Cr2CuAgSbS6 [C2] was studied in r2SCAN meta-GGA, where its B_0 equals 58 GPa.